First-principles data

HfGeO₄ in Cmmm, biaxially strained by +2% in the (001) plane, cell otherwise fixed by LAK → harmonic mean of the directional hole effective masses 1.806 m₀, strain energy 10.67 meV per atom, avg. in-plane stress (+ = tension) 8.851 GPa
cubic perovskite PbHfO₃ by GLLB-SC → harmonic mean of the directional hole effective masses 0.600 m₀